First-principles data

| Compound | Space group | Case | Functional | Remark | Surface energy [J/m²] |
|---|---|---|---|---|---|
| (010) orthorhombic CuSc₃ surface | Immm | slab thickness = 7.1 Å | PET-OMAD-S (machine-learned potential) | - | 1.08 |
| C40 CrSi2 | P6222 | (0001) surface, 6.3 Å film | DFT (PBEsol) | - | 2.18 |
| (001) monoclinic SnZnY₂ surface | P2₁/m | slab thickness = 7.9 Å | HSE06 hybrid DFT | doubtful: it includes the strain energy of another functional's geometry | 1.32 |
| Y4N2STe2 | C2/m | (110) surface, 11.1 Å film | r2SCAN+D3(BJ) | doubtful: it includes the strain energy of another functional's geometry | 0.94 |
| (100) orthorhombic Pb₂SeTe surface | Pmn2₁ | slab thickness = 9.1 Å | HSE06 hybrid DFT | - | 0.21 |
| (110) orthorhombic AgYSrSSe₂ surface | Cmcm | slab thickness = 3.9 Å | DFT (PBEsol) | - | 0.76 |
| (010) orthorhombic KCNS surface | - | slab thickness = 6.6 Å | DFT-LDA | doubtful: it includes the strain energy of another functional's geometry | 0.24 |
| (110) cubic Zn₂AuZr surface | F4̄3m | slab thickness = 6.8 Å | r2SCAN meta-GGA | - | 1.35 |
| (110) monoclinic Al₇Ag₃ surface | C2/m | slab thickness = 5.8 Å | HSE06 hybrid DFT | doubtful: it includes the strain energy of another functional's geometry | 0.74 |
| (112̄0) rhombohedral V₂Ti₂CN₃ surface | R3̄m | slab thickness = 5.9 Å | r2SCAN meta-GGA | - | 2.69 |
| (010) monoclinic AuPd₅ surface | C2/m | slab thickness = 4.1 Å | optB88-vdW | doubtful: it includes the strain energy of another functional's geometry | 1.83 |
| (100) tetragonal CoW₂ surface | I4/mcm | slab thickness = 11.8 Å | SevenNet-l3i5 (machine-learned potential) | - | 3.89 |
| (110) orthorhombic ReMoS₂Te₂ surface | Imm2 | slab thickness = 10.0 Å | DFT (PBEsol) | - | 0.59 |
| (110) tetragonal TaTi₈ surface | I4/mmm | slab thickness = 18.4 Å | r2SCAN+D3(BJ)-ATM | - | 2.01 |
| (100) orthorhombic Zr₂CSi surface | Pmn2₁ | slab thickness = 9.6 Å | TM | doubtful: it includes the strain energy of another functional's geometry | 1.84 |
| (101) tetragonal Pd₅Rh surface | P4/mmm | slab thickness = 10.6 Å | r2SCAN+SOC | doubtful: it includes the strain energy of another functional's geometry | 1.91 |
| (100) orthorhombic Pt₅Rh surface | Cmmm | slab thickness = 3.9 Å | PET-MAD-S 1.6 (machine-learned potential) | - | 2.19 |
| (100) tetragonal BiZnTi surface | I4/mmm | slab thickness = 12.5 Å | DFT (PBEsol) | - | 1.17 |
| (010) monoclinic SnAu₉ surface | C2/m | slab thickness = 6.2 Å | r2SCAN meta-GGA | - | 0.92 |
| Pb3SSeTe | P21/m | (010) surface, 8.7 Å film | PET-MAD-S 1.6 (machine-learned potential) | - | 0.26 |
| MgLa2Zn | Fm-3m | (110) surface, 10.7 Å film | r2SCAN meta-GGA | - | 0.80 |
| (110) cubic GaAgAuSc surface | F4̄3m | slab thickness = 9.2 Å | TM | doubtful: it includes the strain energy of another functional's geometry | 1.37 |
| (100) tetragonal Pd₇ZrAs₂ surface | I4/mmm | slab thickness = 4.0 Å | r2SCAN+D3(BJ)-ATM | - | 1.58 |
| (110) orthorhombic AlCsSe₂ surface | Ama2 | slab thickness = 11.0 Å | DFT (PBEsol) | - | 0.44 |
| (010) monoclinic Ga₄Ir₂Sr₃ surface | C2/m | slab thickness = 6.7 Å | vdW-DF | doubtful: it includes the strain energy of another functional's geometry | 0.88 |
| LaYSc2O6 | Pmn21 | (110) surface, 9.3 Å film | r2SCAN+D3(BJ)-ATM | - | 2.10 |
| Zr2PdAl2 | P4/mbm | (100) surface, 16.2 Å film | HSE06 hybrid DFT | doubtful: it includes the strain energy of another functional's geometry | 2.01 |
| (010) orthorhombic Al₆Ni₅Pt surface | Cmmm | slab thickness = 6.2 Å | DFT (PBEsol) | - | 1.79 |
| (111) cubic RhCa₂ surface | Fm3̄m | slab thickness = 7.9 Å | r2SCAN meta-GGA | - | 0.59 |
| (0001) hexagonal Fr₃As surface | P6₃/mmc | slab thickness = 5.7 Å | DFT (PBEsol) | - | 0.15 |
| Sr2NiCu3Si2 | P3m1 | (11-20) surface, 10.2 Å film | HSE03 | doubtful: it includes the strain energy of another functional's geometry | 1.05 |
| (110) cubic Cu₂YMg surface | Fm3̄m | slab thickness = 4.6 Å | DFT (PBEsol) | - | 1.18 |